Computed values

L10 PdFe
functional: phonons alone in PBEsol, with the spins held in order, at 300 K
intrinsic (phonon-limited) resistivity ρ at 300 K: 2.29 uOhm cm
mean free path of conduction electrons at 300 K limited by lattice vibrations alone: 71.3 nm

AlCoRh2 (Fm-3m)
functional: phonons alone in PBEsol, with the spins held in order, at 300 K
intrinsic (phonon-limited) resistivity ρ at 300 K: 6.85 uOhm cm
mean free path of conduction electrons at 300 K limited by lattice vibrations alone: 43.0 nm

SnFe3 (Pm-3m)
functional: phonons alone in PBEsol, with the spins held in order, at 300 K
intrinsic (phonon-limited) resistivity ρ at 300 K: 33.07 uOhm cm
mean free path of conduction electrons at 300 K limited by lattice vibrations alone: 6.6 nm

Al2NiMn (P4/mmm)
functional: phonons alone in PBEsol, with the spins held in order, at 300 K
intrinsic (phonon-limited) resistivity ρ at 300 K: 8.72 uOhm cm
mean free path of conduction electrons at 300 K limited by lattice vibrations alone: 20.0 nm

AuFe3N (Pm-3m)
functional: phonons alone in PBEsol, with the spins held in order, at 300 K
intrinsic (phonon-limited) resistivity ρ at 300 K: 32.95 uOhm cm
mean free path of conduction electrons at 300 K limited by lattice vibrations alone: 9.2 nm